{"formula": "hexagonal La2O3", "sg": "No. 164", "case": "Ir-for-La substitution (Ir_{La})", "xc": "r²SCAN with HSE06 band edges", "remark": "spin-orbit coupling matters here, and is left out; less sure for a partly filled d or f shell; r2SCAN misplaces the host's 4f levels; the carriers may be the host's own; a charge may not be stable; the host's gap may be too narrow", "transition level ε(+4/+3) measured from the VBM [eV]": 0.48, "transition level ε(+4/+3) measured down from the CBM [eV]": 4.80}
{"formula": "zinc-blende GaAs", "sg": "F-43m", "case": "interstitial Ta, net spin 3 μB at charge +2 and 2 μB at charge +1", "xc": "HISS", "remark": "such values missed their lab check", "PL FWHM (0 K, electron capture, initial charge +2) [eV]": 0.12, "spectral width of the emission at T = 0 K (h⁺ capture, initial q = +1) [eV]": 0.15}
{"formula": "α-Al2O3", "sg": "R-3c", "case": "Ge on Al's site next to Zr on Al's site, charge -1, spin 1/2, about C3 symmetry, nucleus: O with 2 Al at 1.78 to 1.79 Å and 1 Zr at 2.02 Å, 2.63 Å from the atom with the most spin, mean of 3 alike", "xc": "PBEsol on HSE06 geometries", "isotropic ¹⁷O hyperfine constant A_iso [MHz]": 0.26, "anisotropic part b of the ¹⁷O hyperfine interaction (A∥ = a_iso + 2b) [MHz]": -2.88, "¹⁷O quadrupolar coupling constant C_Q [MHz]": -3.36, "Voronoi spin population of the atom [electrons]": 0.022}
{"formula": "gaseous CoH(CO)", "case": "name: carbonylhydridocobalt", "xc": "binary-encounter-Bethe (BEB) theory on Hartree-Fock orbitals with an ωB97M-V threshold", "remark": "not checked against measurements", "Maxwellian electron-impact ionization rate coefficient at T_e = 2 eV [m³/s]": 2.6e-16}
{"formula": "monoclinic HfO2", "sg": "P21/c", "case": "interstitial H next to interstitial O, net spin 1 μB at charge +2 and 0 μB at charge +1, in a metastable form at charge +1", "xc": "DFT (r2SCAN)", "remark": "the pair isn't bound at some charges; one charge is only metastable", "mass-weighted structural difference ΔQ = (Σ m_i ΔR_i²)^½ between charge states +2 and +1 [amu^½ Å]": 6.40, "largest atomic displacement between the +2 and +1 charge states [Å]": 0.86}
{"formula": "diamond (C)", "case": "Li substitutional (Li_{C}), charge -2, spin 1/2, about C3v symmetry, nucleus: C with 3 C at 1.49 Å and 1 Li at 1.86 Å, with the most spin", "xc": "PBEsol on HSE06 geometries", "carbon-13 contact hyperfine coupling [MHz]": 120, "dipolar part of the ¹³C hyperfine interaction, (A∥ − A_iso)/2 [MHz]": 41.7, "Voronoi spin population of the atom [electrons]": 0.353}
{"formula": "gas-phase dissociative ionization e⁻ + Te(NHMe)(NEtMe) → Te(NHMe)⁺ + NEtMe + 2 e⁻", "xc": "CCSD(T)//ωB97X-D3(BJ)", "remark": "not checked against measurements; a ground state's spin is unsure", "thermochemical reaction threshold ΔE(0 K) [eV]": 9.55}
{"formula": "gaseous InMeF", "case": "name: fluoro(methyl)indium", "xc": "binary-encounter-Bethe (BEB) theory on G0W0 levels//ωB97X-D3(BJ)", "remark": "not checked against measurements", "electron energy at the ionization cross section maximum [eV]": 86}
{"formula": "gaseous InCl2(OSiH3)", "case": "name: dichloro(siloxo)indium", "xc": "G0W0@ωB97X-D3(BJ)//ωB97X-D3(BJ)", "remark": "not checked against measurements", "binding energy of occupied level 8, counted from the highest, with levels of like energy grouped [eV]": 15.6, "binding energy of occupied level 9, counted from the highest, with levels of like energy grouped [eV]": 18.1, "binding energy of occupied level 10, counted from the highest, with levels of like energy grouped [eV]": 24.7, "binding energy of occupied level 11, counted from the highest, with levels of like energy grouped [eV]": 26.3, "binding energy of occupied level 12, counted from the highest, with levels of like energy grouped [eV]": 26.7, "binding energy of occupied level 13, counted from the highest, with levels of like energy grouped [eV]": 30.2}
{"formula": "the reaction TaNI3* → TaNI2* + I* on N-terminated ε-TaN(10-11)", "xc": "harmonic transition-state theory on r²SCAN+rVV10//rev-vdW-DF2", "remark": "the same calculation in rev-vdW-DF2 missed its lab check on barriers; the saddle has no imaginary mode on a rigid slab", "decadic logarithm of the forward rate coefficient in s⁻¹ at 200 °C": 12.2, "decadic logarithm of the forward rate coefficient in s⁻¹ at 300 °C": 12.2, "decadic logarithm of the forward rate coefficient in s⁻¹ at 400 °C": 12.2, "log10 of the reverse reaction rate per site in s⁻¹ at unit coverages and 300 °C": 6.1}
{"formula": "cubic Sc2O3", "case": "interstitial Mo atom (Mo_{i})", "xc": "r²SCAN with HSE06 band edges", "remark": "a lower state may be missing; less sure for a partly filled d or f shell; an unsure finite-size correction; the host's gap may be too narrow", "transition level ε(+6/+5) measured from the VBM [eV]": 0.94, "transition level ε(+6/+5) measured down from the CBM [eV]": 4.75, "transition level ε(+5/+4) measured from the VBM [eV]": 1.31, "transition level ε(+5/+4) measured down from the CBM [eV]": 4.38, "transition level ε(+4/+3) measured from the VBM [eV]": 1.63, "transition level ε(+4/+3) measured down from the CBM [eV]": 4.07}
{"formula": "orthorhombic Sb2S3", "case": "In-for-Sb substitution (In_{Sb}), on the 4c site with 5 S neighbours at a mean 2.70 Å", "xc": "DD-RSH-CAM", "transition level ε(0/-2) measured from the VBM [eV]": 1.47, "transition level ε(0/-2) measured down from the CBM [eV]": 0.34}
{"formula": "a-In–Ga–Zn–O with cation ratio In:Ga:Zn = 2:1:1", "case": "In atom (bonded to 6 O; 3.82 Å from the defect) at interstitial H (charge -1; as a hydroxyl; nearest metals Ga at 2.2 Å, Zn at 2.3 Å, In at 2.4 Å, In at 3.0 Å and In at 3.0 Å)", "xc": "DFT (r2SCAN)", "remark": "not checked against measurements; a learned potential made the glass; it may ionize in a larger cell; metals trap two of the electrons, and in HSE06 such forms are almost never as stable as charge +1; without the cell's charged background, about 0.2 eV higher per unit of positive charge; with the core hole its sign may differ", "In 1s BE shift (initial state only) vs. mean In BE of the defect-free film [eV]": -0.43, "initial-state indium 1s core-electron binding energy minus that of the same atom without the defect [eV]": -0.02}
{"formula": "reaction Ni(EtCp)2(g) + 3/2 AlI3(g) → NiAl(s) + 1/2 AlI(g) + 7 C2H2(g) + 4 HI(g)", "xc": "ωB97M-V with measured sublimation enthalpies and rev-vdW-DF2's formation energy of the solid", "remark": "this method missed its lab check", "reaction enthalpy ΔH at T = 298 K [eV]": 18.01}
{"formula": "oxygen vacancy near the Al2SiO5/GaN(0001) interface", "case": "2.6 Å into the amorphous Al2SiO5 from interface 1, the Ga face, (0001), of GaN against Al2SiO5, at a site bonded to 2 Si, Fermi level at the VBM of GaN, against O2 molecules", "xc": "hybrid DFT (HSE06)", "remark": "one site in one model; includes a wider rearrangement of the stack; not converged with the cell's size; a lower structure may be missing; not checked against measurements", "defect formation energy in charge state +2 [eV]": 0.72}
{"formula": "CCCHCHO(ads) on Rh(100)", "xc": "optB88-vdW//rev-vdW-DF2", "remark": "the same calculation in rev-vdW-DF2 missed its lab check", "formation energy relative to CH4(g), H2O(g) and H2(g) [eV]": 4.33}